First-principles data

Calculations on Sb on Ga's site in wurtzite GaN (P63mc) (charge +1, spin 1/2, about C3v symmetry, nucleus: Ga with 4 N at 1.92 to 1.97 Å, 3.88 Å from the atom with the most spin, mean of 6 alike) with HSE06 hybrid DFT (remark: the isotropic part lacks core polarization) yield an isotropic ⁶⁹Ga hyperfine coupling a of -7.54 MHz and an axial ⁶⁹Ga hyperfine coupling b (A∥ = a + 2b) of 0.44 MHz.
Calculations on the carbon-vacancy pair (C_O–Vac_O) in beta-gallium oxide (C2/m, monoclinic) (charge +1, spin 1/2, on the O site with 3 Ga at a mean 1.91 Å and the O site with 4 Ga at a mean 2.01 Å, about Cs symmetry, nucleus: Ga with 4 O at 1.82 to 1.86 Å, 4.47 Å from the atom with the most spin, mean of 2 alike) with PBEsol on HSE06 geometries (remark: this charge is never the stable one; the isotropic part lacks core polarization) yield an isotropic ⁶⁹Ga hyperfine coupling a of 28.8 MHz and an axial ⁶⁹Ga hyperfine coupling b (A∥ = a + 2b) of 1.90 MHz.